Computed values

When a Moᵢ center in hexagonal GaN (charge +1, spin 1/2, about C3v symmetry, nucleus: Ga with 4 N at 1.93 to 1.96 Å, 3.85 Å from the atom with the most spin, mean of 3 alike) is calculated with HSE06, the ⁶⁹Ga quadrupole coupling constant is 6.66 MHz, the nuclear quadrupole coupling asymmetry η is 0.31, the spin-up minus spin-down electron count in the atom's Voronoi cell is 0.002 electrons, the net s-electron spin within the atom's projector augmented-wave sphere is 0.001 electrons and the p-orbital spin population in the atom's PAW sphere is 0.001 electrons.